monoclinic Ba$_{2}$UCu$_{2}$As$_{4}$ (C2/m, no. 12) by r²SCAN+rVV10 => calculated E$_{g}$ (with SOC) 0.00 eV